{"formula": "Li4Cu3Mn3Sn2O16", "sg": "Cm, no. 8", "xc": "r²SCAN", "remark": "the magnetic order is undecided", "site magnetic moment (max.) [μB]": 2.49, "saturation magnetization [T]": 0.26, "spin polarization ratio at the Fermi energy (absolute value) [%]": 23, "energy of the lowest non-ferromagnetic order relative to the ferromagnetic state [meV per magnetic atom]": -23}
{"formula": "Li2VO3", "sg": "Cmcm, no. 63", "xc": "r2SCAN+U", "remark": "the magnetic order is undecided", "site magnetic moment (max.) [μB]": 0.74, "saturation magnetization [T]": 0.00, "energy of the lowest non-ferromagnetic order relative to the ferromagnetic state [meV per magnetic atom]": 0.0}
{"formula": "Zr2Rh3Pd3", "sg": "Pmmm, no. 47", "xc": "r²SCAN", "site magnetic moment (max.) [μB]": 0.34, "saturation magnetization [T]": 0.10, "spin polarization ratio at the Fermi energy (absolute value) [%]": 9, "energy of the lowest non-ferromagnetic order relative to the ferromagnetic state [meV per magnetic atom]": 4}
{"formula": "LiScSb", "sg": "P4/nmm, no. 129", "xc": "r2SCAN+rVV10", "site magnetic moment (max.) [μB]": 0.20, "saturation magnetization [T]": 0.00, "spin polarization ratio at the Fermi energy (absolute value) [%]": 0.00, "energy of the lowest non-ferromagnetic order relative to the ferromagnetic state [meV per magnetic atom]": -6}